Calculated properties

Compound; Symmetry; System; Method; Result
CrAu3; Pm-3m; -; DFT-r2SCAN; "largest local moment 3.94 μ_B; saturation magnetization 0.78 T; unsigned degree of spin polarisation at EF 21 %; min(E_non-FM) − EFM 61 meV per magnetic atom"
BiCu16Ga15Te16S16; P1; -; r²SCANh; "ρ 5.47 g/cm3; decomposition energy (negative if stable) 55 meV/atom"
Ca2SnO4; Pbam; (111) surface; DFT-r2SCAN; ionization potential 5.02 eV
Sc16Zr48B; I4/mmm; no spin; DFT-r2SCAN; formation energy per atom 0.05 eV atom⁻¹
Pd6Pt3Ga; P21/m; (001) surface; DFT-r2SCAN; work function φ 4.84 eV
LuBi(BO3)2; R-3; -; DFT-HSE06; calculated bandgap energy 5.28 eV
Ba2SeO5; I4mm; -; r²SCAN+rVV10; mean atomic volume 16.8 Å3/atom
AlSiP3; Pnma; -; DFT-r2SCAN; "G-modulus 68 GPa; modulus of elasticity 164 GPa"